First-principles data

We ran rev-vdW-DF2//r2SCAN+rVV10 on the reaction MoOF4 → MoOF3* + F* at a full inhibitor layer of bis(dimethylamino)dimethylsilane (bound by SiMe2(NMe2)2 → SiC6H17N2* + ½ H2; 2.0 per nm²) on clean Mo(110) surface (cell footprint 1.54 nm²) (remark: not checked against measurements; the inhibitors move aside, over an unknown barrier) and found that its reaction energy from the separated reactants to the adsorbed products is -3.52 eV.
When the surface reaction CH3C(O)CHC(CH2)O_ads → CH2C(O)CHC(CH2)O_ads + H_ads on single-crystal Ru(0001) is calculated with rev-vdW-DF2 (remark: not checked against measurements), the energy of reaction with all species adsorbed separately is -0.60 eV.